compound	system	method	remark	result
fluorinated β-phase Ga2O3(010) with 11.6 F per square nanometre	reaction Ga* + N2H4(g) → Ga(N2H4)* at a top Ga atom (originally bonded to 3 F and 2 O), 1.37 nm² cell	HSE06-D3(BJ)//r2SCAN+rVV10	not checked against measurements; the surface is metastable, as it has a lower form	ligand-uptake reaction energy -2.19 eV
single Re atom on a freestanding h-BN monolayer with a tetravacancy made by removing one nitrogen atom and its three nearest neighbours	-	r2SCAN+rVV10	not checked against measurements; the atom falls into the opening, which then holds it; leaving the opening costs more	barrier to cross the sheet from its landing position 0.00 eV